Q: What does DFT (r2SCAN) give for tetragonal Ir5Zn2GeB2 (#127)?
A: The formation energy is -0.28 eV per atom.